DFT results

| Crystal | Symmetry | Theory | Directional harmonic mean hole mass ⟨1/mh*⟩⁻¹ [mₑ] |
|---|---|---|---|
| Mg3GeTe4 | I-42m, tetragonal | WC | 0.622 |